* Sr2ZnGe3 [P63/mmc]: r²SCAN shear modulus 35.8 GPa, Young's modulus 87.3 GPa, Poisson ratio 0.22, density 5.11 g/cm³, hydrostatic bulk modulus 50.4 GPa, universal anisotropy index 0.16
* Sr8InGa2 [C2/m]: r²SCAN shear modulus 12.3 GPa, Young's modulus 30.4 GPa, Poisson ratio 0.24, density 3.66 g/cm³, hydrostatic bulk modulus 19.0 GPa, universal anisotropy index 0.82